Calculated properties

Ti10RhSb5 (I422) by r2SCAN meta-GGA => zz component of the Rh electric-field-gradient tensor in its principal axis system 5.11 ×10²¹ V/m², asymmetry parameter η of the Rh EFG tensor 0.00
Hf3TaRh2 (P4/mmm) by r2SCAN meta-GGA => zz component of the Ta electric-field-gradient tensor in its principal axis system 28.3 ×10²¹ V/m², asymmetry parameter η of the Ta EFG tensor 0.00, Ta quadrupolar coupling magnitude 2172 MHz, highest nuclear quadrupole resonance frequency of tantalum 465 MHz, zz component of the Rh electric-field-gradient tensor in its principal axis system -5.38 ×10²¹ V/m², asymmetry parameter η of the Rh EFG tensor 0.00
hexagonal magnesium iron ruthenium phosphide (MgFe3Ru3P4) (P-6m2) by r2SCAN meta-GGA => zz component of the Ru electric-field-gradient tensor in its principal axis system 6.14 ×10²¹ V/m², asymmetry parameter η of the Ru EFG tensor 0.85, Ru quadrupolar coupling magnitude 68.3 MHz, highest nuclear quadrupole resonance frequency of ruthenium 18.5 MHz
tetragonal Ba2Bi intermetallic (I4/mmm) by r²SCAN+rVV10 => zz component of the Bi electric-field-gradient tensor in its principal axis system -6.27 ×10²¹ V/m², asymmetry parameter η of the Bi EFG tensor 0.00, Bi quadrupolar coupling magnitude 64.0 MHz, highest nuclear quadrupole resonance frequency of bismuth 10.7 MHz
monoclinic calcium indium fluoride (CaIn2F8) (C2/m) by r2SCAN meta-GGA => zz component of the Ca electric-field-gradient tensor in its principal axis system 2.46 ×10²¹ V/m², asymmetry parameter η of the Ca EFG tensor 0.55, Ca quadrupolar coupling magnitude 2.43 MHz, highest nuclear quadrupole resonance frequency of calcium 0.504 MHz, zz component of the In electric-field-gradient tensor in its principal axis system 4.75 ×10²¹ V/m², asymmetry parameter η of the In EFG tensor 0.01
ScZrPd2 (P4/mmm) by r2SCAN meta-GGA => zz component of the Sc electric-field-gradient tensor in its principal axis system -0.15 ×10²¹ V/m², asymmetry parameter η of the Sc EFG tensor 0.00, Sc quadrupolar coupling magnitude 0.799 MHz, highest nuclear quadrupole resonance frequency of scandium 0.171 MHz, zz component of the Pd electric-field-gradient tensor in its principal axis system 0.19 ×10²¹ V/m², asymmetry parameter η of the Pd EFG tensor 0.00
tetragonal Ti3Ni4Al intermetallic (P4/mmm) by r2SCAN meta-GGA => zz component of the Ni electric-field-gradient tensor in its principal axis system -1.30 ×10²¹ V/m², asymmetry parameter η of the Ni EFG tensor 0.74, Ni quadrupolar coupling magnitude 5.10 MHz, highest nuclear quadrupole resonance frequency of nickel 2.77 MHz, zz component of the Al electric-field-gradient tensor in its principal axis system 0.23 ×10²¹ V/m², asymmetry parameter η of the Al EFG tensor 0.00
Ti3Fe2Sn3 (P-62m) by r2SCAN meta-GGA => zz component of the Sn electric-field-gradient tensor in its principal axis system -11.8 ×10²¹ V/m², asymmetry parameter η of the Sn EFG tensor 0.65